compound  method  formation energy [eV/atom]
half-Heusler ScPdBi  DFT-r2SCAN  -0.92